Within r²SCAN+rVV10, a film of NbGe₂ (101̄0) on orthorhombic BaTiO₃ (010) is found to have a shortest film–substrate distance of 1.89 Å and a dipole potential step across the interface of 0.18 eV.
P21/m Zn3Mo2O9(001) on C2/c LuNbO4(010) was studied in r²SCAN+rVV10, where its ideal work of separation equals 1.19 J m-2, its shortest film–substrate distance equals 2.21 Å and its dipole potential step across the interface equals -0.69 eV.